Simulation summary

[HSE06+D3(BJ)] HfZrTiS6 [P3m1], N substituting for S (site 1 of 6), 1 in 24 (remark: doubtful): calculated widest gap near the Fermi level = 0.728 eV, net spin moment of the cell = 0.500 μB, largest spin moment on one atom = 0.111 μB